First-principles data

| Formula | Space group | System | Theory | Result |
|---|---|---|---|---|
| MgAl2Se4 | I-4 | - | HSE06+BSE | 589 nm refractive index with excitonic contributions included 2.560 |
| Ba2AlGaSn2H2 | P3m1 | 2 + 2 superlattice | DFT (r2SCAN) | average electron effective mass 0.08 m₀ |
| Hf3Nb3Sn2 | R32 | 1 + 1 superlattice | r2SCAN-L | mean density of states in a window of roughly ±0.4 eV centred on EF 1.239 states/eV per atom |
| SnSeS | Pc | 2 + 2 superlattice | mBJ | average electron effective mass 0.53 m₀ |